- hydroxylated α-Al$_{2}$O$_{3}$(0001) with a bridging OH density of 15.3 nm⁻², band of the bend of OH bonded to two Al (mixed with the bend of OH bonded to two Al and Hf; the 3rd highest in wavenumber of 4 such; 5 modes per cell) at the reacting site after the step O-H* + O-HfCl3* → (O)2HfCl2* + HCl (earlier: HfCl4 binds at O-H and loses Cl as HCl), 1.4 nm² surface cell: rev-vdW-DF2 (remark: not checked against measurements; the product may have lower forms; less sure, as it couples to atoms that were held) infrared intensity (per cell, field normal to the surface) 43 km/mol
- O vacancy that has trapped two H in amorphous In–Ga–Zn oxide of composition In:Ga:Zn = 1:2:1, mean value over the sites: HSE06 (relaxed in HSE06) (remark: a learned potential made the glass; not checked against measurements; the RPA puts such levels lower in energy) transition level below conduction band (+2/0) -0.49 eV, transition level below conduction band (+2/0, after any downhill hop at each charge) -0.38 eV
- the reaction cyclo[C(CH2)CHCHCHCHCH]* + O* → cyclo[C(CH)CHCHCHCHCH]* + OH* on Mo(110): rev-vdW-DF2 (remark: this method missed its lab check) activation barrier from the separately adsorbed reactants 1.49 eV
- chlorine incorporated in place of oxygen in an amorphous oxide of In, Ga and Zn in the atomic ratio 1:3:2, O site originally coordinated by Ga (1.82 Å) and three Zn (1.99, 2.00, 2.02 Å), E$_{F}$ at the CBM, referenced to ½Cl$_{2}$ and ½O$_{2}$: r²SCAN (remark: a learned potential made the glass; not checked against measurements; one site in one model) formation energy (charge +1) 2.10 eV
- amorphous In-Ga-Zn oxide (In:Ga:Zn = 2:1:3), Zn atom (bonded to 5 O; to 6 O without the defect; 2.53 Å from the defect) at an O vacancy (charge +2; the missing O was bonded to 1 In, 1 Ga and 2 Zn; nearest metals Zn at 1.8 Å, In at 2.1 Å, Zn at 2.5 Å, Ga at 2.7 Å and Zn at 3.1 Å): LAK on r2SCAN geometries (remark: such values missed their lab check; a learned potential made the glass; includes a lasting rearrangement of the glass) quadrupole coupling C_Q of ⁶⁷Zn -14.8 MHz
- reaction Ru(dmbd)* → Ru(CH3C(CH2)C(CH2)CH2)* + H* on Al-terminated RuAl(100), dmbd: 2,3-dimethylbutadiene: RPBE//rev-vdW-DF2 (remark: this method puts whole depositions too far uphill) reaction energy (each species adsorbed separately) 0.51 eV
- amorphous Si$_{3}$N$_{4}$ with surface densities of 4.3 NH$_{2}$ and 4.3 NH per nm², tris(acetylacetonato)ruthenium adsorbed on a full inhibitor layer of acetic acid (bound by AcOH + NH2* → C2H3O2* + NH3; 4.3 per nm²), less one molecule per cell,, 1.16 nm² supercell, gas pressure 10 Pa: transition-state theory on HSE06-D3(BJ)//r2SCAN+rVV10 (remark: not checked against measurements; one patch of a glass that a learned potential made; the slab has a lower form; with estimated vibrations) log10 of the equilibrium fractional coverage by the intact molecule, ignoring reactions (250 °C) -4.5
- amorphous InGaZnO4 of low density (5.24 g/cm³), O atom (bonded to 2 In, 1 Ga and 1 Zn; 2.82 Å from the defect) at interstitial H (charge +1; as a hydroxyl; nearest metals Ga at 2.5 Å, Zn at 2.7 Å, In at 2.9 Å, Ga at 3.0 Å and In at 3.0 Å): HSE06 on r2SCAN geometries (remark: such values missed their lab check; a learned potential made the glass) quadrupole coupling C_Q of ¹⁷O 2.52 MHz
- amorphous Ta$_{2}$O$_{5}$ with 4.7 OH per 100 Å² of surface, reaction RuCpEt(CO)2 → Ru(C5H5)Et(CO)* + CO (RuCpEt(CO)2 = dicarbonyl(cyclopentadienyl)(ethyl)ruthenium), 1.27 nm² supercell, gas pressure 10 Pa: transition-state theory on ωB97M-V//r2SCAN+rVV10 (remark: r2SCAN+rVV10 missed its lab check on sticking probabilities; one patch of a glass that a learned potential made; the saddle may be that of another motion; the slab has a lower form; with estimated vibrations) log10 of the net rate per site in s⁻¹, ignoring competing reactions (150 °C) -9.3, log10 of the net rate per site in s⁻¹, ignoring competing reactions (250 °C) -7.9, log10 of the net rate per site in s⁻¹, ignoring competing reactions (350 °C) -6.9, log10 of the net rate per site in s⁻¹, ignoring competing reactions (450 °C) -6.2
- dissociation step Mo(NH$_{3}$)Cl(ad) → MoCl(ad) + NH$_{3}$(ad) on β-Mo$_{2}$N(001) with mixed Mo/N termination: harmonic transition-state theory on optB88-vdW//rev-vdW-DF2 (remark: the same calculation in rev-vdW-DF2 missed its lab check on barriers) log10 of the forward rate constant in s⁻¹ (200 °C) 4.0, log10 of the forward rate constant in s⁻¹ (300 °C) 5.6, log10 of the forward rate constant in s⁻¹ (400 °C) 6.6
- activated complex of the bimolecular gas-phase abstraction in which WCl$_{5}$ and CH$_{3}$ react to form WCl$_{4}$ and CH$_{3}$Cl, S = 1 pathway: ωB97X-D3(BJ) magnitude of the imaginary frequency 416 cm-1, W-C distance (additional bond between the two reactants) 3.97 Å, W-C Mayer bond order (additional bond between the two reactants) 0.14, total Hirshfeld charge on the first reactant's atoms -0.06 e, net spin population on the first reactant's atoms 1.25
- gas-phase dissociative ionization e⁻ + Ru(PhEt)(chd) → Ru(PhEt)⁺ + chd + 2 e⁻, PhEt: ethylbenzene, chd: 1,3-cyclohexadiene: PBE0-D3(BJ)//ωB97X-D3(BJ) (remark: not checked against measurements) thermochemical threshold energy at 0 K 9.65 eV